{"formula": "*MoO2Cl2 → *MoO2Cl + *Cl on Mo(110) predosed with hydrogen to 5.3 atoms nm⁻²", "case": "1.12 nm² cell", "xc": "harmonic transition-state theory on r2SCAN+rVV10//rev-vdW-DF2", "remark": "the same calculation in rev-vdW-DF2 missed its lab check on clean surfaces' barriers; may be too fast, as any rise to the separated fragments isn't counted", "log10 of the reactive sticking coefficient at 300 °C, neglecting site blocking by the layer": 0.0}